Computed values

r2SCAN meta-GGA predicts that the (111) surface of Co2NbGa (Fm-3m) has a work function Φ of 4.75 eV.
r2SCAN meta-GGA gives the (110) Heusler AlHfCu2 surface (Fm-3m, no. 225) a work function Φ of 4.51 eV.